hexagonal YNi2Ir3 (P6/mmm, no. 191)
functional: r2SCAN meta-GGA
remark: metallic, and in good metals electrons carry most of the heat
bulk-to-shear modulus ratio: 2.28
v_l: 5.10 km/s
v_t: 2.68 km/s
Debye sound velocity v_D: 3.00 km/s
Debye temperature T_D: 358 K
minimum lattice thermal conductivity: 0.93 W/(m K)

monoclinic Tl2PmP2S7 (C2/m, no. 12)
functional: r2SCAN+rVV10
electron density-of-states effective mass: 1.8 m0
N_C (300 K): 6.3e+19 cm^-3
splitting between the lowest and second-lowest conduction bands: 0.09 eV
effective mass (holes): 1.2 m0
hole DOS mass m_dh: 2.4 m0
valence-band effective DOS at 300 K: 9.3e+19 cm^-3

CrRhP (Pnma)
functional: r2SCAN meta-GGA
average net Bader charge per Cr atom: 1.00 e
average net Bader charge per Rh atom: -0.42 e
average net Bader charge per P atom: -0.58 e

La4PdPtI2 (P2/m)
functional: r2SCAN+rVV10
interband contribution to ε_2 at 3 eV: 6.4
interband contribution to ε_2 at 5 eV: 6.6

trigonal Li6Gd2UN6 (P-31m, no. 162)
functional: r2SCAN shifted to the HSE06 gap
theoretical E_onset − E_g: 0.22 eV
direct absorption edge (α = 10 μm⁻¹): 3.19 eV
α at 589 nm (direct transitions only): 0.00 per μm
theoretical maximum power conversion efficiency of a 0.5 μm thick solar cell from direct absorption: 8.5 %

hexagonal NdMgGa (P-62m, no. 189)
functional: r2SCAN meta-GGA
ρλ along the worst axis: 236 ×10⁻¹⁶ Ω m²

K2Y4Cu4Se9 (C2/m)
functional: r2SCAN meta-GGA
bulk-to-shear modulus ratio: 1.68
v_l: 4.19 km/s
v_t: 2.42 km/s
Debye sound velocity v_D: 2.68 km/s
Debye temperature T_D: 277 K
minimum lattice thermal conductivity: 0.60 W/(m K)

orthorhombic Y6Ag5Ge (Cmmm, no. 65)
functional: r2SCAN meta-GGA
interband contribution to ε_2 at 3 eV: 8.7
interband contribution to ε_2 at 5 eV: 5.2

tetragonal NdNi2Ge2 (I4/mmm, no. 139)
functional: r2SCAN meta-GGA
ρλ along the worst axis: 12.7 ×10⁻¹⁶ Ω m²

triclinic C6H10CuN8O6 (P-1, no. 2)
functional: r2SCAN+rVV10
electron density-of-states effective mass: 9.3 m0
N_C (300 K): 7.1e+20 cm^-3
E(next same-spin CB) − E(lowest CB): 1.78 eV
energy separation to the opposite-spin conduction band minimum: 1.86 eV
effective mass (holes): 25 m0
hole DOS mass m_dh: 11 m0

MgZrIrPt (I-4m2)
functional: r2SCAN meta-GGA
average net Bader charge per Mg atom: 1.61 e
average net Bader charge per Zr atom: 1.79 e
average net Bader charge per Ir atom: -1.72 e
average net Bader charge per Pt atom: -1.67 e

orthorhombic Zr3OsCu (Cmcm, no. 63)
functional: r2SCAN meta-GGA
bare plasma frequency ω_pl: 3.19 eV
root-mean-square Fermi velocity: 2.99 ×10⁵ m/s
ρλ: 15.5 ×10⁻¹⁶ Ω m²
smallest intraband plasma frequency: 2.60 eV
largest principal value of ω_p: 3.86 eV
ρλ along the most favorable axis: 10.9 ×10⁻¹⁶ Ω m²

cubic MgFe4As12 (Im-3, no. 204)
functional: r2SCAN meta-GGA
E_form: -0.11 eV/atom

monoclinic ScMo2O6 (P21, no. 4)
functional: r2SCAN+U
bulk-to-shear modulus ratio: 2.25
v_l: 8.06 km/s
v_t: 4.26 km/s
Debye sound velocity v_D: 4.76 km/s
Debye temperature T_D: 625 K
minimum lattice thermal conductivity: 1.8 W/(m K)

orthorhombic FeTa2Se5 (Cmcm, no. 63)
functional: HSE06 hybrid DFT
theoretical bandgap energy: 0.00 eV

monoclinic V2F7 (P21, no. 4)
functional: r2SCAN+U
average atomic basin volume of vanadium from Bader analysis: 7.4 Å^3
average atomic basin volume of fluorine from Bader analysis: 14.2 Å^3

K4Cu3(HAsO4)2(AsO4)2 (P21/c)
functional: r2SCAN meta-GGA
energy above the ground-state hull: 0.0 meV atom⁻¹
E_coh per atom: 4.09 eV/atom
theoretical density: 3.73 g/cm³

tetragonal Ta2Ru5AlB2 (P4/mbm, no. 127)
functional: r2SCAN meta-GGA
reflectance at 450 nm: 51 %
reflectance at 550 nm: 51 %
reflectance at 633 nm: 50 %
reflectance at 650 nm: 50 %

triclinic CsAg2CrCl8 (P-1, no. 2)
functional: r2SCAN+U+rVV10
energy separation to the next valence band of the same spin: 0.14 eV

tetragonal MgGa2S4 (I-4, no. 82)
functional: r2SCAN meta-GGA
bulk modulus: 44 GPa

rhombohedral ordered YTe0.75S0.25 (R-3m, no. 166)
functional: HSE06 hybrid DFT
theoretical bandgap energy: 0.00 eV

BaPd(PO4)2 (C2/m)
functional: r2SCAN meta-GGA
elastic stiffness constant C44: 37.2 GPa
elastic stiffness constant C55: 37.6 GPa
elastic stiffness constant C66: 42.5 GPa
elastic stiffness constant C15: -14.2 GPa
elastic stiffness constant C25: -14.3 GPa
elastic stiffness constant C35: -20.0 GPa

Ho3Ir (Pnma)
functional: r2SCAN meta-GGA
ρλ along the worst axis: 31.7 ×10⁻¹⁶ Ω m²

monoclinic Cd3(TeO3)2Br2 (C2/m, no. 12)
functional: r2SCAN+rVV10 shifted to the HSE06 gap
refractive index extrapolated to infinite wavelength: 2.00
clamped-ion dielectric permittivity ε(∞): 4.01
refractive index at 589 nm: 2.06
long-wavelength refractive-index anisotropy: 0.090
refractive-index anisotropy at 589 nm: 0.097
Abbe number V_d: 23